Computed values

Cd₁₅ZnSe₁₅S₁₇ (R3) was studied in G0W0 with spin-orbit coupling, where its theoretical electronic band gap equals 2.03 eV. Within r2SCAN+U with 3 eV on Cr, Mg₅Cr₇O₁₆ (C222₁) (element: O, u: Cr 3) is found to have an E_f(V_O) at the surface of 2.12 eV. Within r2SCAN+U+rVV10, CuTcO₄ (P-43m) is found to have a net spin moment of 0.00 Bohr magnetons per atom. Within r2SCAN+rVV10, Sn7Ge24MoTe32 (R3m) is found to have a net spin moment of 0.06 Bohr magnetons per atom. AsP₃S₆ (P2₁/m) was studied in HSE06+D3, where its theoretical electronic band gap equals 2.83 eV. CdIn2SnAs4 (I-42m) was studied in HSE06+D3, where its theoretical electronic band gap equals 0.51 eV. Within DFT-r2SCAN, Na₂Zr₆Ta₃C₆O₆ (C2/m) is found to have a cell volume per atom of 12.7 Å³/atom. Within r2SCAN, harmonic, Ti4Ge3 (I-43d) is found to have a lowest optical phonon frequency ω_opt(Γ) in r2SCAN (< 0 if imaginary) of 120 cm⁻¹, a highest q = 0 phonon frequency from the analytic part of the r2SCAN dynamical matrix of 295 cm⁻¹, a r2SCAN frequency of the softest cell-doubling mode (imaginary shown as negative) of 84 cm⁻¹, a frequency of the leading phonon instability in r²SCAN (negative, 0 if no mode is unstable) of 0 cm⁻¹, a highest phonon frequency calculated with r2SCAN of 297 cm⁻¹ and a mode-averaged phonon frequency ω_avg from the r2SCAN meta-GGA of 204 cm⁻¹. Ba₄PbZn₂Ge₃O₁₄ (P2₁) was studied in DFT-r2SCAN, where its net spin moment equals 0.00 Bohr magnetons per atom. Within r2SCAN+rVV10, Y₃RhC₄ (Immm) is found to have a net spin moment of 0.00 Bohr magnetons per atom. The (112) surface of PaTaC2 (Pnma) was studied in DFT-r2SCAN, where its work function equals 3.94 eV. V₂Pd₂N (R-3m) was studied in DFT-r2SCAN, where its E_form equals -0.68 eV atom⁻¹. Rb₇LiHf₂₂Te₄₈ (P1) was studied in DFT-HSE06, where its theoretical electronic band gap equals 0.38 eV. YNi₄Ge(010) surface (Cmmm) was studied in RPBE, where its adsorption energy of atomic nitrogen at the GGA-RPBE level equals -0.34 eV. C38-type MnAlGe(100) surface was studied in DFT-r2SCAN, where its work function equals 4.60 eV. Within DFT-r2SCAN, LiPt₄Cu₇ (P2/m) is found to have an E_form of -0.19 eV atom⁻¹. Ba4HfO6 (R-3c) was studied in r2SCAN0, where its theoretical electronic band gap equals 5.45 eV. Na₃HgRu₄O₁₂ (R3) was studied in DFT-r2SCAN, where its bulk modulus equals 92 GPa. Within DFT-r2SCAN, HfCu₂As₂(01-11) surface (P-3m1) is found to have a surface energy of 0.52 J m⁻². Vanadium on the Ti site in BaTi₅O₁₁ (P2₁/c) was studied in r2SCAN, against HSE06's band edges, where its donor level below the CBM equals 1.69 eV, its energy depth of the deepest V-related level equals 1.69 eV and its acceptor CTL w.r.t. VBM equals 3.35 eV. A neutral vacant O site (VO) in Cu₃TiO₄ (C2/m) was studied in DFT-r2SCAN, where its change in net spin moment caused by a single vacancy equals 2 Bohr magnetons. SnGe₂Si (I-42d) was studied in DFT-r2SCAN, where its cell volume per atom equals 24.7 Å³/atom. LiTm₂PS₂ (P-3m1) was studied in DFT-r2SCAN, where its bulk modulus equals 63 GPa. Within DFT-r2SCAN, Cu₂VBr₅ (I4/m) is found to have a cell volume per atom of 24.0 Å³/atom.